First-principles data

crystal & space group & case & theory & result \\
\hline
HfRh4Zn2Al & P4/mmm & - & TM & computed bandgap energy 0.0 eV \\
NiAl5 & I4/mcm & - & TM & mean density of states in a window of roughly ±0.4 eV centred on E_F 0.290 states/eV per atom \\
SrLaAgCu & F-43m & - & r2SCAN+SOC & formation energy per atom -0.1 eV/atom \\
ordered Hf0.5Zr0.5B2 & Pmmm, No. 47 & SL with (m, n) = (1, 1) & PBEsol & mean density of states in a window of roughly ±0.4 eV centred on E_F 0.098 states/eV per atom; Drude plasma energy ħω_p averaged over directions 4.598 eV; (ρλ)_avg over directions 22.09 10⁻¹⁶ Ω m² \\
Ti2MoC & C2/m, No. 12 & - & r2SCAN & ⟨d⟩ from the Mo site to its 10 NNs 2.873 Å \\
Cd2PtAg & Pmmm, No. 47 & - & r2SCAN & incompressibility 114 GPa \\
Mg2GeO4 & Fd-3m, No. 227 & - & r2SCAN & formation energy per atom -2.6 eV/atom \\
VCo3Zn2 & P4/mmm & - & HSE06 & average volume per atom 11 A^3/atom \\
ordered Zn2AsI0.5Br0.5 & I-4, No. 82 & - & MACE-MPA-0 (machine-learned potential) & average volume per atom 27 A^3/atom \\
BeZn2Se3 & P3m1, No. 156 & - & SevenNet-l3i5 (machine-learned potential) & average volume per atom 22 A^3/atom \\
Ir2AuZn3 & Cmmm, No. 65 & - & PET-OMAD-S (machine-learned potential) & lowest zone-center optical phonon frequency (negative if imaginary) 65.67 cm^-1 \\
ordered In0.8Al0.2P0.8As0.2 & Imm2, No. 44 & - & PBEsol & v_L (polycrystal) 4.942 km s⁻¹; v_t (polycrystal) 2.680 km s⁻¹; θ_D^el 305.3 K \\
ZnGa2SeS3 & Cm, No. 8 & - & HSE06 & formation energy per atom -0.8 eV/atom \\
TaCoSi & F-43m, No. 216 & - & HSE06 & CBM effective mass 1.20 m₀ \\
In3Al2GaSb6 & P31m & -0.75% biaxial strain in the (0001) plane & PBEsol & strain energy E_s 1.152 meV atom⁻¹; average in-plane stress (tensile positive) -0.786 GPa \\
SrCuPF & P4/nmm, No. 129 & - & PBEsol & mean density of states in a window of roughly ±0.2 eV centred on E_F 0.337 states/eV per atom; G_VRH 39.66 GPa; E_Hill 101.1 GPa; C11 147.6 GPa; C12 32.78 GPa; C13 55.70 GPa \\